DFT results

Crystal; Symmetry; Method; Specific surface energy [J m-2]
hexagonal SnZnTi6(20-21); P-6m2; PBEsol; 1.94